Ba2LaTaO6 in C2/m, (010) surface, 6.1 Å film | PBEsol | surface energy 0.98 J/m2
InAl<sub>2</sub>Sb<sub>3</sub> (11-20) surface in P3m1, 4.5 Å film | HSE06@PBE | calculated band gap 1.89 eV
Na2ClBr in R-3m, (11-20) surface, 4.0 Å film | PBE+D4 (remark: doubtful: it includes the strain energy of another functional's geometry) | surface energy 0.38 J/m2
cubic aluminium nitride in F-43m | PBE | shear modulus (Hill average) 120.9 GPa | Young's modulus (Hill average) 300.4 GPa | elastic constant C11 283.6 GPa | elastic constant C12 149.6 GPa | elastic constant C44 179.5 GPa | highest zone-centre vibration of the computed cell 695.9 cm⁻¹ [measured: AlN (P63mc): shear modulus 127 GPa (ceramic), Young's modulus 308 GPa (ceramic, 298 K, dense)]
NiFeSb in R3m, neutral Fe monovacancy, 24-atom cell | r²SCAN+rVV10 | net spin moment of the cell 4.052 μB | largest spin moment on one atom 3.321 μB
Ni3Al2Sb2 in Cm, (010) surface, 3.9 Å film | r2SCAN | work function 4.58 eV
scandium orthoaluminate (11-20) surface in R3c, 7.7 Å film | r²SCAN0 | electron affinity 1.82 eV
hafnium zirconate (010) surface in Pc, 10.1 Å film | PBE+rVV10L (remark: doubtful: it includes the strain energy of another functional's geometry) | surface energy 2.00 J/m2
BiSbSeTe<sub>2</sub> in C2/m | PBE+D3(BJ) | lattice constant a 19.85 Å | lattice constant b 4.243 Å | lattice constant c 7.359 Å | density 7.180 g/cm³ | mean distance to the nearest neighbour 2.994 Å | β of the conventional cell 97.08 °
corundum-type indium sulphide (10-11) surface, 8.2 Å film | HSE06@PBE | ionization potential 7.35 eV
hafnium(IV) selenide (001) surface in P2<sub>1</sub>/c, 13.2 Å film | PET-OMAD-S (machine-learned potential) | surface energy 0.69 J/m2
TaAg<sub>3</sub> (111) surface in Pm-3m, 7.2 Å film | EAM (force field) | surface energy 1.06 J/m2